DFT results

Formula	System	Functional	Remark	Mean anion displacement between the two polarization states, relative to the cations [angstrom]	Path-averaged dynamical charge of the anion [e]
polar orthorhombic (Pca21) HfO₂ with Si on 3.12% of the cation sites and Sn on 3.12% of the cation sites	stress-free, one quasi-random Hf30SiSnO64 cell, uniform polarization reversal with the polar and spacer layers swapping roles	r2SCAN+rVV10	-	0.510	-1.92
polar orthorhombic (Pca21) HfO₂ with La on 6.25% of the cation sites and Ta on 6.25% of the cation sites	(001) film at 0% biaxial strain, one quasi-random Hf28La2Ta2O64 cell, uniform polarization reversal with the polar and spacer layers swapping roles	r2SCAN+rVV10	-	0.561	-1.95
wurtzite AlN with Zn on 8.33% of the cation sites and Ti on 8.33% of the cation sites	(0001) film at +1% biaxial strain, one quasi-random Al40Zn4Ti4N48 cell, uniform polarization reversal through the layered hexagonal structure	r2SCAN+rVV10	-	1.117	-3.02
polar o-Hf₀.₂₅Zr₀.₇₅O₂ with 6.25% of the cations replaced by Y and 1.56% of the O sites left vacant as compensation	stress-free, one quasi-random Zr23Hf7Y2O63 cell, uniform polarization reversal through the tetragonal structure	r2SCAN+rVV10	-	0.532	-1.97
polar orthorhombic (Pca21) ZrO₂ with Y on 6.25% of the cation sites and Nb on 6.25% of the cation sites	(001) film at +2% biaxial strain, one quasi-random Zr28Y2Nb2O64 cell, uniform polarization reversal through the tetragonal structure	r2SCAN+rVV10	the tetragonal structure is no minimum here, so the path may pass by others	0.510	-1.89
polar o-HfO₂ with 6.25% of the cations replaced by Gd and 1.56% of the O sites left vacant as compensation	(001) film at -1% biaxial strain, one quasi-random Hf30Gd2O63 cell, uniform polarization reversal with oxygen crossing the cation planes, through Pbcm	r2SCAN+rVV10	-	0.695	-2.01
polar orthorhombic (Pca21) Hf0.5Zr0.5O2 with Sc on 12.5% of the cation sites and compensating vacancies on 3.12% of the O sites	(001) film at 0% biaxial strain, one quasi-random Hf14Zr14Sc4O62 cell, uniform polarization reversal with the polar and spacer layers swapping roles	r2SCAN+rVV10	-	0.447	-1.97
wurtzite AlN co-doped with Zn (16.7% of cation sites) and Zr (16.7% of cation sites)	(0001) film at -3% biaxial strain, one quasi-random Al32Zn8Zr8N48 cell, uniform polarization reversal through the layered hexagonal structure	r2SCAN+rVV10	-	1.293	-2.88
wurtzite GaN co-doped with Mg (16.7% of cation sites) and Zr (16.7% of cation sites)	(0001) film at -2% biaxial strain, one quasi-random Ga32Mg8Zr8N48 cell, uniform polarization reversal through the layered hexagonal structure	r2SCAN+rVV10	-	1.310	-2.92
polar o-HfO₂ with 3.12% of the cations replaced by Be and 1.56% of the O sites left vacant as compensation	(111) film at +2% biaxial strain, one quasi-random Hf31BeO63 cell, uniform polarization reversal through the tetragonal structure	r2SCAN+rVV10	the tetragonal structure is distorted	0.488	-1.93
wurtzite GaN co-doped with Ca (8.33% of cation sites) and Si (8.33% of cation sites)	(0001) film at +2% biaxial strain, one quasi-random Ga40Ca4Si4N48 cell, uniform polarization reversal through the layered hexagonal structure	r2SCAN+rVV10	-	1.214	-3.05
La–Gd co-doped polar o-phase Hf₀.₅Zr₀.₅O₂ (Pca2_1) with La on 6.25% and Gd on 6.25% of cation sites, compensated by vacancies on 3.12% of O sites	stress-free, one quasi-random Hf14Zr14La2Gd2O62 cell, uniform polarization reversal with oxygen crossing the cation planes, through Pbcm	r2SCAN+rVV10	-	0.774	-2.01